Computed values

[DD-RSH-CAM] α-SnO, S-on-O substitution (remark: this method missed its lab check): sole stable charge state = 0.00 e
[r²SCAN+rVV10 with HSE06 band edges] 2H-MoS2, Pd at an interstitial site (remark: a lower state may be missing; a further charge may be stable): sole stable charge state = 0.00 e
[HSE06] zinc-blende InP [F-43m], Y-on-In substitution: sole stable charge state = 0.00 e
[DD-RSH-CAM] GeSi3 [P-4m2], Pb-on-Ge substitution, an ordered alloy (remark: this method missed its lab check): sole stable charge state = 0.00 e
[r²SCAN+rVV10 with HSE06 band edges] As2Se3 [C2/m], Sb-on-As substitution, on the 4i site with 3 Se neighbours at a mean 2.47 Å (remark: this method missed its lab check): sole stable charge state = 0.00 e
[r²SCAN with HSE06 band edges] YAl3N4 [Cm], La-on-Al substitution, an ordered alloy, on the 2a site with 4 N neighbours at a mean 1.96 Å: sole stable charge state = 0.00 e
[DD-RSH-CAM] zinc-blende AlAs, Ar at an interstitial site (remark: a lower state may be missing; this method missed its lab check): sole stable charge state = 0.00 e